Computed values

At the r2SCAN+rVV10 level, Ba<sub>4</sub>PdTeI<sub>2</sub> (space group P2/m) shows a resistivity–mean free path product along the worst axis of 152 ×10⁻¹⁶ Ω m² and a transport spin polarization of 27 %.
According to r2SCAN, Mn3Ni2RhAs3 (space group Amm2) has a resistivity–mean free path product along the worst axis of 29.9 ×10⁻¹⁶ Ω m².